Simulation summary

formula & symmetry & case & theory & magnetic moment of Co at the transition state [μ_B] \\
\hline
IrO2 & P42/mnm & Co migration by the vacancy mechanism, on Ir's site, paired with a vacancy of Ir & optB86b-vdW on r²SCAN geometries & 0.05 \\